Computed values

Formula	Space group	Case	Functional	Result
Ni9ZnO10	P-1, no. 2	at 600 K	r²SCAN+U	cubic forces at classical thermal displacements percent of harmonic 24; four phonon percent of heat carrying phonons scattering 13
CoNiFrF6	Imma, no. 74	at 300 K	r²SCAN+U	cubic forces at classical thermal displacements percent of harmonic 23; four phonon percent of heat carrying phonons scattering 20; tunnelling percent of conductivity 31
WHg2O4	C2/c, no. 15	at 600 K	r²SCAN+rVV10	cubic forces at classical thermal displacements percent of harmonic 22; four phonon percent of heat carrying phonons scattering 29; tunnelling percent of conductivity 23
VCuK2S4	Fddd, no. 70	at 300 K	r²SCAN+rVV10	cubic forces at classical thermal displacements percent of harmonic 20; four phonon percent of heat carrying phonons scattering 18; tunnelling percent of conductivity 14